With rev-vdW-DF2, we obtain for the band of the umbrella of CH3 bonded to C (2 modes per cell) at the reacting site after the step O-H* + O-Hf(NEtMe)3* → (O)2Hf(NEtMe)2* + HNEtMe (earlier: Hf(NEtMe)4 binds at O-H and loses NEtMe as HNEtMe) on amorphous SiO2 with 4.1 OH/nm² (slab model with a cell area of 1.5 nm²) (remark: not checked against measurements; one small patch, and a learned potential made the glass; the product may have lower forms) an integrated IR absorption intensity per cell, polarised along the surface normal of 3.7 km/mol. Calculations on the band of the Ge-H stretch of GeH bonded to two Si (one mode per cell) at the reacting site after the step H* + H* → H2(g) (with both atoms from the first of two neighbouring top atoms that aren't dimerised (SiH-H and GeH-H); each site atom also has an outer H) on hydrogen-terminated Si(001) 2×1 surface (slab model with a cell area of 2.4 nm²) with r²SCAN+rVV10 (remark: not checked against measurements; this method's intensities are noisy on Si and Ge, and weak ones by twofold or more; the product may have lower forms) yield an integrated IR absorption intensity per cell, polarised along the surface normal of 25 km/mol.